Computed values

Mg5S4Se [I-4m2] by r²SCAN => E_form -1.61 eV/atom